Computed values

Within DFT-PBEsol, Ru2Rh [C2/c] (on the lattice of Ru2Ni) is found to have a total EPC strength λ of 0.305 and an electron mean free path at 300 K of 10.47 nm.
Within DFT-r2SCAN, WTiSi2 [P21/m] is found to have a total EPC strength λ of 0.544 and an electron mean free path at 300 K of 3.681 nm.
FeB-type TiSi [Pnma, orthorhombic] (-0.5% isotropic strain within the (001) plane) was studied in DFT-r2SCAN, where its total EPC strength λ equals 0.118 and its electron mean free path at 300 K equals 16.07 nm.
fluorite-type CoSi2 (+2% isotropic strain within the (110) plane) was studied in DFT-r2SCAN, where its total EPC strength λ equals 0.430 and its electron mean free path at 300 K equals 9.813 nm.
Within DFT-r2SCAN, Y2PdCdAl4 [Amm2] is found to have a total EPC strength λ of 0.326 and an electron mean free path at 300 K of 6.938 nm.
AgCu2Al [Ama2] was studied in DFT-r2SCAN, where its total EPC strength λ equals 0.328 and its electron mean free path at 300 K equals 16.01 nm.
Within DFT-r2SCAN, WVSiGe [Pmm2, orthorhombic] (at the lattice parameters of WTiSiGe) is found to have a total EPC strength λ of 0.567 and an electron mean free path at 300 K of 3.570 nm.
TiTa2Pt [Ama2] was studied in DFT-r2SCAN, where its total EPC strength λ equals 0.295 and its electron mean free path at 300 K equals 6.619 nm.
Within DFT-PBEsol, half-Heusler MgAuSn [F-43m, cubic] is found to have a total EPC strength λ of 0.298 and an electron mean free path at 300 K of 17.14 nm.
Within DFT-r2SCAN, WMoSi [Pmmn] is found to have a total EPC strength λ of 0.411 and an electron mean free path at 300 K of 8.085 nm.
SrLaNi4 [F-43m] was studied in DFT-r2SCAN, where its total EPC strength λ equals 0.625 and its electron mean free path at 300 K equals 3.033 nm.
Within DFT-r2SCAN, intermetallic HfTaAl [Ima2, orthorhombic] is found to have a total EPC strength λ of 0.503 and an electron mean free path at 300 K of 5.195 nm.
intermetallic YScCuNi [F-43m, cubic] was studied in DFT-r2SCAN, where its total EPC strength λ equals 0.557 and its electron mean free path at 300 K equals 3.973 nm.
intermetallic MgPtZn [Amm2, orthorhombic] was studied in DFT-r2SCAN, where its total EPC strength λ equals 0.285 and its electron mean free path at 300 K equals 16.03 nm.
Ta3Ru [Fm-3m] was studied in DFT-PBEsol, where its total EPC strength λ equals 0.253 and its electron mean free path at 300 K equals 12.97 nm.
intermetallic CuAl2 [Cmmm, orthorhombic] was studied in DFT-PBEsol, where its total EPC strength λ equals 0.446 and its electron mean free path at 300 K equals 11.82 nm.
Within DFT-PBEsol, intermetallic Mg6ZnSn [Amm2, orthorhombic] (remark: doubtful: it relaxed to a cell whose proportions differ from the given one's by over 8%) is found to have a total EPC strength λ of 0.568 and an electron mean free path at 300 K of 7.716 nm.
Within DFT-r2SCAN, intermetallic TiNbPtAl5 [Pmm2, orthorhombic] is found to have a total EPC strength λ of 0.302 and an electron mean free path at 300 K of 6.824 nm.
intermetallic Mg2PdAg [Fm-3m, cubic] was studied in DFT-PBEsol, where its total EPC strength λ equals 0.229 and its electron mean free path at 300 K equals 22.06 nm.
Experimentally, Li (phase not stated) has an electron–phonon coupling constant of 0.4 (recommended thermodynamic lambda). Within DFT-r2SCAN, Li [Im-3m] is found to have a total EPC strength λ of 0.444 and an electron mean free path at 300 K of 12.69 nm.
Within DFT-r2SCAN, the rhodium phosphide RhP [Pnma, orthorhombic] is found to have a total EPC strength λ of 0.655 and an electron mean free path at 300 K of 3.487 nm.
Within DFT-r2SCAN, intermetallic Ti3Ga [Cmcm, orthorhombic] (at the lattice parameters of Ti3Si) is found to have a total EPC strength λ of 0.274 and an electron mean free path at 300 K of 4.745 nm.
Within DFT-r2SCAN, intermetallic Hf2TaMo3 [Cmm2, orthorhombic] is found to have a total EPC strength λ of 0.951 and an electron mean free path at 300 K of 3.452 nm.
Within DFT-r2SCAN, V4CN3 [Pmm2, orthorhombic] is found to have a total EPC strength λ of 0.347 and an electron mean free path at 300 K of 4.118 nm.
intermetallic VW [Amm2, orthorhombic] was studied in DFT-r2SCAN, where its total EPC strength λ equals 0.547 and its electron mean free path at 300 K equals 6.240 nm.
Within DFT-PBEsol, Zr4CN2O [P2/m, monoclinic] (at the lattice parameters of Ti4CN2O) is found to have a total EPC strength λ of 0.500 and an electron mean free path at 300 K of 10.42 nm.
Within DFT-PBEsol, intermetallic Cu7Ga [Fm-3m, cubic] (at the lattice parameters of Cu7Si) is found to have a total EPC strength λ of 0.172 and an electron mean free path at 300 K of 25.27 nm.
intermetallic Zr2MgAl [Pmmm, orthorhombic] was studied in DFT-r2SCAN, where its total EPC strength λ equals 0.401 and its electron mean free path at 300 K equals 4.559 nm.
Within DFT-PBEsol, YZrLi2 [Fm-3m] (remark: doubtful: two programs disagree under PBEsol) is found to have a total EPC strength λ of 0.490.
intermetallic Ti6ZnSn [Pm-3, cubic] was studied in DFT-r2SCAN, where its total EPC strength λ equals 0.585 and its electron mean free path at 300 K equals 2.082 nm.
Hf4BN [Cmmm, orthorhombic] was studied in DFT-r2SCAN, where its total EPC strength λ equals 0.452 and its electron mean free path at 300 K equals 4.123 nm.
intermetallic TaMoZn4 [F-43m, cubic] (at the lattice parameters of ZrMoZn4) was studied in DFT-PBEsol, where its total EPC strength λ equals 0.397 and its electron mean free path at 300 K equals 4.256 nm.